{"formula": "B2 PtHf", "xc": "r²SCAN", "orbital-resolved DOS at EF for Hf 5d (eV⁻¹ per Hf atom)": 0.88, "orbital-resolved DOS at EF for Pt 5d (eV⁻¹ per Pt atom)": 0.31}